{"compound": "a-InGaZnO4", "system": "Ga atom (with a share of the trapped electrons; neighbours O at 1.90, 1.91, 1.92 and 2.32 Å; nearest metal Ga at 2.71 Å; 1.67 Å from the defect) at an O vacancy (charge 0; the missing O was bonded to 1 In, 2 Ga and 1 Zn; nearest metals Ga at 1.5 Å, Ga at 1.7 Å, Zn at 2.2 Å, In at 2.4 Å and Ga at 3.5 Å)", "method": "HSE06 on r2SCAN geometries", "remark": "such values missed their lab check; a learned potential made the glass; the sign means little, as η is near 1", "quadrupole coupling C_Q of ⁷¹Ga [MHz]": 7.2, "field-gradient asymmetry η": 0.89}